DFT results

According to DFT-PBEsol, Au1 Ca1 Si1 Zn2 (space group I4mm) (-2.4% uniaxial strain along [100]) has a density of states within about 0.2 eV of the Fermi level of 0.332 states/eV per atom, an energy relative to the unstrained cell of 3.538 meV/atom and a uniaxial stress, positive in tension of -2.268 GPa.
According to WC, NbTaC (space group P21/m) has a density of states within about 0.2 eV of the Fermi level of 0.308 states/eV per atom.
According to DFT-HSE06, Ge1 Nb1 Ti1 (space group Pmmn) (on the lattice of TiMoGe) has a density of states within about 0.2 eV of the Fermi level of 0.465 states/eV per atom.
At the WC level, YCuPdIn (space group F-43m) shows a density of states within about 0.2 eV of the Fermi level of 0.589 states/eV per atom and a mean Fermi velocity of 5.578 10⁵ m/s.
According to DFT-PBEsol, Cu1 Ta1 (space group P-6m2) (on the lattice of TaAl) has a density of states within about 0.2 eV of the Fermi level of 0.667 states/eV per atom, a mean Fermi velocity of 4.042 10⁵ m/s, a Drude plasma energy (mean over directions) of 4.482 eV, a Drude plasma energy (in the basal plane) of 4.548 eV, a Drude plasma energy (along c) of 4.346 eV and a resistivity times mean free path, ρλ (mean over directions) of 11.65 10⁻¹⁶ Ω m².
At the SOGGA level, Ir3 Ru3 W2 (space group P-6m2) shows a density of states within about 0.2 eV of the Fermi level of 0.500 states/eV per atom.
According to DFT-r2SCAN, Ag2 Al3 Sr1 (space group P6/mmm) has a density of states within about 0.2 eV of the Fermi level of 0.282 states/eV per atom, a Drude plasma energy (mean over directions) of 5.366 eV, a Drude plasma energy (in the basal plane) of 5.330 eV, a Drude plasma energy (along c) of 5.439 eV, a resistivity times mean free path, ρλ (mean over directions) of 16.26 10⁻¹⁶ Ω m² and a resistivity times mean free path, ρλ (in the basal plane) of 16.16 10⁻¹⁶ Ω m².
At the DFT-PBEsol level, Ga2 La1 Sc1 (space group P4/mmm) (+0.5% uniaxial strain along [001]) shows a density of states within about 0.2 eV of the Fermi level of 0.597 states/eV per atom, a mean Fermi velocity of 3.725 10⁵ m/s, an energy relative to the unstrained cell of 0.129 meV/atom and a uniaxial stress, positive in tension of 0.412 GPa.
At the MS-B86bl level, Cr4 Nb1 Ti1 (space group F-43m) shows a density of states within about 0.2 eV of the Fermi level of 0.616 states/eV per atom.
At the vdW-DF-C09 level, Cu4 Pd1 (space group I4/m) shows a density of states within about 0.2 eV of the Fermi level of 0.311 states/eV per atom.
According to DFT-PBEsol, Mo1 Ru2 Zn1 (space group Fm-3m) (at 10 GPa) has a density of states within about 0.2 eV of the Fermi level of 0.246 states/eV per atom and a mean Fermi velocity of 5.003 10⁵ m/s.
According to DFT-PBEsol, YZrIr2Al (space group I-4m2) has a density of states within about 0.2 eV of the Fermi level of 0.736 states/eV per atom.
According to optB86b-vdW, Ni1 Ru2 (space group I4/mmm) has a density of states within about 0.2 eV of the Fermi level of 1.235 states/eV per atom, a mean Fermi velocity of 3.700 10⁵ m/s, a Drude plasma energy (mean over directions) of 6.601 eV, a Drude plasma energy (in the basal plane) of 7.168 eV, a Drude plasma energy (along c) of 5.287 eV and a resistivity times mean free path, ρλ (mean over directions) of 4.885 10⁻¹⁶ Ω m².
According to r2SCAN+D3(BJ), Hf2 N2 Ta1 Ti1 (space group Amm2) (on the lattice of Hf2ZrTiN2) has a density of states within about 0.2 eV of the Fermi level of 0.403 states/eV per atom.
According to DFT-r2SCAN, Ge2 Pt1 (space group Pnnm) (+1.2% uniaxial strain along [001]) has a density of states within about 0.2 eV of the Fermi level of 0.377 states/eV per atom, an energy relative to the unstrained cell of 0.720 meV/atom and a uniaxial stress, positive in tension of 0.722 GPa.
According to DFT-PBEsol, B2 Mo1 Sc1 (space group Amm2) has a density of states within about 0.2 eV of the Fermi level of 0.376 states/eV per atom, a mean Fermi velocity of 4.307 10⁵ m/s, a shear modulus (Hill average) of 171.3 GPa, a Young's modulus (Hill average) of 404.8 GPa, a Drude plasma energy (mean over directions) of 4.400 eV and a resistivity times mean free path, ρλ (mean over directions) of 12.51 10⁻¹⁶ Ω m².
According to DFT-r2SCAN, HfCuZn4 (space group P6/mmm) (on the lattice of HfPdZn4) has a density of states within about 0.2 eV of the Fermi level of 0.387 states/eV per atom, a Drude plasma energy (mean over directions) of 5.795 eV, a Drude plasma energy (in the basal plane) of 5.025 eV, a Drude plasma energy (along c) of 7.087 eV, a resistivity times mean free path, ρλ (mean over directions) of 11.07 10⁻¹⁶ Ω m² and a resistivity times mean free path, ρλ (in the basal plane) of 13.66 10⁻¹⁶ Ω m².
At the DFT-HSE06 level, Ag5Cu3 (space group P4/mmm) shows a density of states within about 0.2 eV of the Fermi level of 0.239 states/eV per atom.
According to DFT-HSE06, Sn2Pb3Si3 (space group Cmm2) (+0.5% biaxial strain in the (001) plane) has a density of states within about 0.2 eV of the Fermi level of 0.084 states/eV per atom, an energy relative to the unstrained cell of 0.421 meV/atom and a mean in-plane stress, positive in tension of 0.397 GPa.
According to WC+SOC, Pd2 Pt1 Sc1 (space group P4/mmm) (at 15 GPa) has a density of states within about 0.2 eV of the Fermi level of 0.709 states/eV per atom and a mean Fermi velocity of 3.645 10⁵ m/s.
At the WC level, Mg2IrCuN2 (space group Pmmm) shows a density of states within about 0.2 eV of the Fermi level of 0.285 states/eV per atom.
At the DFT-PBEsol level, Al1 Sr2 Zn2 (space group Immm) shows a density of states within about 0.2 eV of the Fermi level of 0.594 states/eV per atom, a shear modulus (Hill average) of 22.54 GPa, a Young's modulus (Hill average) of 56.07 GPa, a Drude plasma energy (mean over directions) of 4.205 eV, a resistivity times mean free path, ρλ (mean over directions) of 16.12 10⁻¹⁶ Ω m² and a Poisson's ratio (Hill average) of 0.244.
According to WC, In1 Sc2 Te2 Y1 (space group P4mm) (+1.6% biaxial strain in the (001) plane) has a density of states within about 0.2 eV of the Fermi level of 0.968 states/eV per atom.
At the r2SCAN+SOC level, MoPt2-type VPt2 (space group Immm) shows a density of states within about 0.2 eV of the Fermi level of 0.664 states/eV per atom and a mean Fermi velocity of 4.645 10⁵ m/s.
At the DFT-r2SCAN level, Cu2 Ga1 Sr1 (space group R-3m) shows a density of states within about 0.2 eV of the Fermi level of 0.443 states/eV per atom, a mean Fermi velocity of 6.656 10⁵ m/s, a Drude plasma energy (mean over directions) of 5.794 eV, a Drude plasma energy (in the basal plane) of 6.903 eV, a Drude plasma energy (along c) of 2.329 eV and a resistivity times mean free path, ρλ (mean over directions) of 12.68 10⁻¹⁶ Ω m².
At the DFT-HSE06 level, Ag1 Au1 Ca1 (space group Imma) (on the lattice of CaRhAg) shows a density of states within about 0.2 eV of the Fermi level of 0.440 states/eV per atom.
At the DFT-PBEsol level, Ga1 Pd1 (space group Pm-3m) shows a density of states within about 0.2 eV of the Fermi level of 0.333 states/eV per atom and a mean Fermi velocity of 8.810 10⁵ m/s.
At the optB86b-vdW level, P1 Pd1 Ti1 (space group P-62m) shows a density of states within about 0.2 eV of the Fermi level of 0.861 states/eV per atom.
At the DFT-HSE06 level, Mo1 N4 Ti2 Zr1 (space group P-6m2) shows a density of states within about 0.2 eV of the Fermi level of 0.512 states/eV per atom.
According to DFT (LDA), F2 Fe2 O1 Pb2 S2 (space group I4/mmm) (-3% biaxial strain in the (001) plane) has a density of states within about 0.2 eV of the Fermi level of 0.615 states/eV per atom, a spin polarisation near the Fermi level of -37.93 % and a largest spin moment on one atom of 2.901 μB.
According to DFT-HSE06, Al1 As1 B1 Sb1 (space group Pmm2) (+3% uniaxial strain along [001]) has a density of states within about 0.2 eV of the Fermi level of 0.018 states/eV per atom.
According to DFT (LDA), Ru1 W1 (space group Cmmm) (on the lattice of TaRu) has a density of states within about 0.2 eV of the Fermi level of 0.517 states/eV per atom and a mean Fermi velocity of 4.403 10⁵ m/s.